Calculated properties

crystal & symmetry & system & method & remark & result \\
\hline
VTaNbC3 & P-1 & neutral Nb-on-Ta antisite, 24-atom cell & GGA-PBEsol & - & density of states within about 0.4 eV of the Fermi energy 0.399 states/eV per atom \\
Sr2CuAsO6 & Fm-3m & point defect O(i)^{0}, 40-atom cell & GGA-PBEsol & - & density of states within about 0.4 eV of the Fermi energy 0.392 states/eV per atom \\
WTiSi2 & Imm2 & point defect O(i)^{0}, 32-atom cell & GGA-PBEsol & - & density of states within about 0.4 eV of the Fermi energy 0.495 states/eV per atom \\
CoNi4Al2Si3 & Amm2 & - & BLYP & - & density of states within about 0.4 eV of the Fermi energy 0.388 states/eV per atom \\
alpha-CTa2 & P-3m1 & neutral Ta vacancy, 27-atom cell & r²SCAN & - & density of states within about 0.4 eV of the Fermi energy 0.381 states/eV per atom \\
ScN & I4/mmm & neutral N vacancy, under +1.6% of biaxial strain in the (001) plane, 32-atom cell & GGA-PBEsol & - & density of states within about 0.4 eV of the Fermi energy 0.152 states/eV per atom \\
delta-molybdenum mononitride & P63mc & - & GGA-PBEsol & - & density of states within about 0.4 eV of the Fermi energy 0.408 states/eV per atom \\
NbMo3Se8 & P-6m2 & point defect Sc(Nb), 1 in 4 & PBE+D3(BJ) & - & density of states within about 0.4 eV of the Fermi energy 0.207 states/eV per atom \\
Ga2AlN2As & P3m1 & - & GGA-PBE & - & density of states within about 0.4 eV of the Fermi energy 0.180 states/eV per atom \\
CuBr2 & C2/m & Al substituting for Cu, under -0.8% of biaxial strain in the (001) plane, 8.33% Al & PBE+D3(BJ) & doubtful: the average over energy may be far from the value at the Fermi level itself, and can even change the other way & density of states within about 0.4 eV of the Fermi energy 0.624 states/eV per atom \\
HfMoSe3Te & P3m1 & point defect Se(Hf)^{0}, 24-atom cell & SCAN & - & density of states within about 0.4 eV of the Fermi energy 0.223 states/eV per atom \\
WC-type niobium nitride & - & point defect Ta(Nb), 12.5% Ta & r2SCAN+rVV10 & - & density of states within about 0.4 eV of the Fermi energy 0.093 states/eV per atom \\
Hf2CN & P4/mmm & point defect S(N), 12.5% S & AM05 & - & density of states within about 0.4 eV of the Fermi energy 0.222 states/eV per atom \\
FeB-type TiSi & Pnma & neutral Si vacancy, 32-atom cell & GGA-PBEsol & - & density of states within about 0.4 eV of the Fermi energy 0.551 states/eV per atom \\
MnVInB2 & C2/m & - & GGA-PBE & - & density of states within about 0.4 eV of the Fermi energy 0.700 states/eV per atom; spin polarization P close to the Fermi level 6.40 %; maximum spin magnetic moment on a single atom 0.434 μB \\
Ta4CN & P-3m1 & - & GGA-PBEsol & - & density of states within about 0.4 eV of the Fermi energy 0.353 states/eV per atom \\
MnP-type PdGe & Pnma & (010) surface, 3.6 Å film & r²SCAN & - & density of states within about 0.4 eV of the Fermi energy 0.476 states/eV per atom \\
Ge (germanium) & - & - & GFN1-xTB (tight binding) & - & density of states within about 0.4 eV of the Fermi energy 0.062 states/eV per atom \\
PbGe3 & P-4m2 & point defect V(Ge)^{0} (next to 4 Ge), 32-atom cell & GGA-PBE & - & density of states within about 0.4 eV of the Fermi energy 0.360 states/eV per atom \\
AgInSe2 & P4/nmm & - & GGA-PBE & - & density of states within about 0.4 eV of the Fermi energy 0.297 states/eV per atom \\
SnSi2Ge3 & P3m1 & point defect Sn(Si)^{0} (site 1 of 2), 24-atom cell & LDA+SOC & - & density of states within about 0.4 eV of the Fermi energy 0.091 states/eV per atom \\
HfZr3CN3 & I4mm & point defect O(N) (next to 1 Hf and 5 Zr), 8.33% O & RPBE & - & density of states within about 0.4 eV of the Fermi energy 0.261 states/eV per atom \\
TaTi2Se6 & - & P substituting for Se (next to 3 Ti) in a sheet, 8.33% P & DFT-LDA & - & density of states within about 0.4 eV of the Fermi energy 0.406 states/eV per atom \\
TiPtSe3Te & - & P substituting for Te in a sheet, 1 in 6 & GGA-PBE & - & density of states within about 0.4 eV of the Fermi energy 0.229 states/eV per atom \\